Simulation summary

amorphous HfO<sub>2</sub> surface with an OH density of 6.7 nm⁻², reaction [C4H10O3P]H* + HfI4 → [C4H10O3P]HfI3* + HI at a full inhibitor layer of butylphosphonic acid (bound by BuPO3H2 + OH* → PC4H10O3* + H2O; 3.3 per nm²), 1.19 nm² surface unit cell, gas-phase pressure of 10 Pa
functional: transition-state theory on HSE06-D3(BJ)//r2SCAN+rVV10
remark: not checked against measurements; one patch of a glass that a learned potential made; with estimated vibrations
log10[k<sub>des</sub>(product) (s⁻¹)] at 250 °C: 9.2

amorphous SiO<sub>2</sub> surface with an OH density of 4.1 nm⁻², reaction [C4H9O3P]H* + Hf(MeCp)2Me(OMe) → [C4H9O3P]Hf(MeCp)2(OMe)* + CH4 (Hf(MeCp)2Me(OMe) = methoxo(methyl)bis(methylcyclopentadienyl)hafnium) at a full inhibitor layer of butylphosphonic acid (bound by BuPO3H2 + OH* → PC4H10O3* + H2O; 3.4 per nm²), 1.45 nm² surface unit cell, gas-phase pressure of 10 Pa
functional: transition-state theory on rev-vdW-DF2//r2SCAN+rVV10
remark: not checked against measurements; a spectator ligand has slipped on or left its metal; one patch of a glass that a learned potential made; the separated products may be too high; the slab has a lower form; with estimated vibrations
log10[k<sub>des</sub>(product) (s⁻¹)] at 250 °C: 6.2